First-principles data

Compound	Symmetry	Case	Method	Result
Li4UO5 (lithium uranium oxide)	I4/m	-	HSE06	mean atomic volume 9.9 Å³/atom
ZnSrAsF	-	slab cut parallel to the (100) plane, about 8 Å thick, with P for the outermost As	AM05	ionisation energy 3.25 eV
Ta3MoSi2	Fmm2	(110) surface, 4.3 Å film	HSE12s+SOC	density of states within about 0.2 eV of the Fermi energy 0.515 states/eV per atom
Pt5Al3 intermetallic	Pbam	Ni substitutional on Al (next to 2 Al and 10 Pt), 1 in 12	MACE-MPA-0 (machine-learned potential)	substitution energy 2.08 eV